We ran r²SCAN+rVV10 on GePTe (Pnna) and found that its calculated VBM–CBM gap is 1.16 eV. We ran HSE06 on NpFrSe3 (Pm-3m) and found that its calculated VBM–CBM gap is 0.00 eV. When AgNa2PSe4 (I-4) is calculated with HSE06, the calculated VBM–CBM gap is 1.83 eV. We ran HSE06 on RhSr2BaO6 (P2_1/c) and found that its calculated VBM–CBM gap is 1.51 eV. When Ga8Ge (Fmmm) is calculated with r2SCAN, the calculated VBM–CBM gap is 0.00 eV. When C6H10Ag2I2N2S2 (P-1) is calculated with HSE06, the calculated VBM–CBM gap is 2.02 eV. When Mg6SiO8 (Fm-3m) is calculated with HSE06, the calculated VBM–CBM gap is 6.84 eV. We ran r2SCAN on La3Ni7Ga4 (C2/m) and found that its calculated VBM–CBM gap is 0.00 eV. When TeCl (C2/m) is calculated with r²SCAN+rVV10, the calculated VBM–CBM gap is 1.01 eV. We ran r2SCAN on InMgBa (C2/m) and found that its calculated VBM–CBM gap is 0.00 eV. We ran r2SCAN on ZnYB5O10 (P2_1/c) and found that its calculated VBM–CBM gap is 5.98 eV. We ran HSE06 on Np2ScNa3S6 (C2/m) and found that its calculated VBM–CBM gap is 1.31 eV. We ran HSE06 on MoMnSr2O6 (I4/m) and found that its calculated VBM–CBM gap is 1.83 eV. When Cs2LiPS4 (Fddd) is calculated with HSE06, the calculated VBM–CBM gap is 3.86 eV. We ran r²SCAN+U on W7O17(PO4)2 (P21/c) and found that its calculated VBM–CBM gap is 0.00 eV. We ran HSE06 on TlRbCl2F2 (Cmcm) and found that its calculated VBM–CBM gap is 3.50 eV. We ran HSE06 on Cu4MgGa2Al2O20As4 (P1) and found that its calculated VBM–CBM gap is 0.00 eV. When Sn3Pd2RhY2La (Amm2) is calculated with HSE06, the calculated VBM–CBM gap is 0.00 eV. We ran HSE06 on RbFeF3 (Cmmm) and found that its calculated VBM–CBM gap is 4.11 eV. We ran HSE06 on Ir2SnSe5 (P2/m) and found that its calculated VBM–CBM gap is 1.12 eV. When Pa2N3H (C2/m) is calculated with HSE06, the calculated VBM–CBM gap is 2.43 eV. When TaAuRb2Se4 (Fddd) is calculated with r²SCAN+rVV10, the calculated VBM–CBM gap is 2.17 eV. When WSi2O6 (C2/c) is calculated with HSE06, the calculated VBM–CBM gap is 1.72 eV. We ran HSE06 on BaIn2P2 (P21/m) and found that its calculated VBM–CBM gap is 0.95 eV. We ran HSE06 on Mn2VCl6 (C2/m) and found that its calculated VBM–CBM gap is 3.61 eV. When FeAgLaCaO6 (P1) is calculated with HSE06, the calculated VBM–CBM gap is 1.06 eV. When GaZn2Ir (P6_3/mmc) is calculated with r2SCAN, the calculated VBM–CBM gap is 0.00 eV. We ran HSE06 on NpCe2Na3N6 (C2/m) and found that its calculated VBM–CBM gap is 2.41 eV. When Sr2TeCl2 (P-3m1) is calculated with HSE06, the calculated VBM–CBM gap is 3.87 eV. When IrYCaO6 (P-31c) is calculated with HSE06, the calculated VBM–CBM gap is 0.27 eV. We ran HSE06 on ZnAu2Pt (P4mm) and found that its calculated VBM–CBM gap is 0.00 eV. When ThK2Br4Cl2 (C2/m) is calculated with HSE06, the calculated VBM–CBM gap is 5.38 eV.